DFT results

Formula & Symmetry & System & Functional & Remark & Substitution energy [eV] \\
\hline
Mg3HgZn4Te8 & P3m1 & point defect Cu_Zn (site 1 of 4), 1 in 12 & PET-OMat-S (machine-learned potential) & - & 1.04 \\
ordered Ta0.5Nb0.5W2 & P-3m1 & point defect Zr_Ta, 1 in 6 & PET-OMAD-S (machine-learned potential) & - & 0.63 \\
Pd2P2O7 & C2/c & point defect Cu_Pd (site 2 of 2), 1 in 8 & r2SCAN & - & -1.00 \\
HfZr2TaSe8 & P2/m & point defect S_Se (site 3 of 4), 1 in 16 & PET-OMAD-S (machine-learned potential) & doubtful: it includes the strain energy of another functional's geometry & -0.34 \\
pyrite-type PdN2 & - & point defect Li_Pd, 1 in 16 & r2SCAN & doubtful & -1.85 \\
Ti3AlC & R-3m & point defect Br_C, 1 in 7 & PET-OMAD-S (machine-learned potential) & - & 3.87 \\
anorpiment (As2S3) & P-1 & Cd substituting for As (site 1 of 4), 1 in 16 & rVV10 & - & 0.74 \\
NiAgCu2 & P4/mmm & point defect Fe_Ni, 1 in 8 & PBEsol & - & 0.47 \\
Li4TeO5 & P-1 & point defect F_O (site 5 of 5), 1 in 20 & HSE06 & - & -0.16 \\
SrAuP & P2_13 & point defect K_Sr, 1 in 8 & PET-OMat-S+D3(BJ) (machine-learned potential) & - & 1.36 \\
PbO2 & Pnma & point defect Zr_Pb, 1 in 8 & MS0 & doubtful: it includes the strain energy of another functional's geometry & -8.24 \\
Ca3SiO & Imma & S substituting for Si, 1 in 6 & PET-MAD-S 1.6 (machine-learned potential) & - & -1.36 \\